r²SCAN+rVV10 gives the (110) surface of rutile (P42/mnm) GeO2 (with water at a chemical potential of -1.0 eV from a free molecule's energy at 0 K, lowest termination found) (remark: this method missed its lab check) an E_surf of 0.85 J m-2. rev-vdW-DF2//r²SCAN+rVV10 predicts that the etch step (*O)SiF3 + SF4(g) → *OSF3 + SiF4(g) (SF4 breaking the last Si-O back bond; once the site has reacted with 1 HF) on α-quartz SiO₂(0001) surface with 9.7 geminal OH groups per nm² (1.44 nm² cell) (remark: r2SCAN+rVV10 missed its lab check on barriers; the saddle may be that of another motion) has a kinetic barrier relative to an intermediate state of 1.39 eV, a barrier height relative to the separated reactants of 1.12 eV, an energy barrier for the reverse reaction, starting from an intermediate of 1.01 eV and an overall energy barrier (largest increase from any state to a subsequent one, including desorption) of 1.39 eV.